Within r2SCAN+rVV10 with HSE06 band edges, the point defect Sb_Te in SrTe₂F₁₀ [C2/c, No. 15] is found to have an E(+/−) - E_VBM of 2.91 eV and an E_CBM - E(+/−) of 3.65 eV.
Within r2SCAN with HSE06 band edges, the point defect V_Se in Cu₂CdSiSeS₃ [Cm, No. 8] is found to have a luminescence band width at room temperature for capture of a hole by the defect with charge -1 of 0.38 eV.
Within DFT-r2SCAN, the (10-10) surface of Ca3Pd2 [R-3] (ending in Ca2Pd over Pd) is found to have a Δz of surface Ca (positive away from the slab center) of -0.10 angstrom and a Δz of surface Pd (positive away from the slab center) of -0.54 angstrom.
Within DFT-r2SCAN, BaRhIrO₆ (0001) [P312, No. 149] (terminated by a half-occupied layer of Ba over 3 O) is found to have a specific surface energy of 0.7 J/m².